Calculations on Ca2TiV2F18 (P-1) with r²SCAN yield a dn_avg/dP of 26.74 10⁻³ per GPa, a maximum stress-optic coefficient of 7.27 per TPa and a largest Brillouin scattering figure of merit n⁷p²/ρv of 198.6 10⁻⁹ m² s/kg.